La4S5O in Cm, #8 | HSE06@PBE | theoretical energy band gap 3.35 eV
Ag3Sb in Pm-3m | DFT-PBEsol | near-Fermi-level density of states (DOS, window half-width ≈ 0.2 eV) 0.272 states/eV per atom | avg. Fermi velocity vF 11.16 10⁵ m/s | isotropic shear modulus μ (Hill approximation) 25.87 GPa | VRH Young's modulus 71.58 GPa | elastic constant C11 135.2 GPa | elastic constant C12 85.57 GPa